diamond cubic elemental silicon, O_i-O_i pair, charge 0, Cs symmetry, local vibrational mode: the highest of 4, an asymmetric Si-O-Si stretch by RPBE at r²SCAN's lattice → harmonic wavenumber (64-site cell, one k-point) 987 cm-1
hydroxylated α-cristobalite SiO2(101) (single silanols, 4.9 OH/nm²), band of the Hf-O stretch of O bonded to C and Hf (2 modes per cell) at the reacting site after the step O-H* + Hf(OMe)4 → O-Hf(OMe)3* + MeOH, simulation cell of 1.6 nm² by rev-vdW-DF2 (remark: such values missed their lab check in r2SCAN+rVV10; the product may have lower forms; less sure, as it couples to atoms that were held) → harmonic wavenumber (intensity-weighted mean) 471 cm-1